{"formula": "reaction HCOOH* → HCO* + OH* on Ir(211) precovered with 1.6 (MeCp) per nm²", "case": "1.82 nm² cell", "xc": "rev-vdW-DF2", "remark": "this method missed its lab check on clean surfaces' barriers; the clean surface's cell may differ in width", "transition-state energy relative to that on the clean surface, both referenced to the gas phase [eV]": 0.00}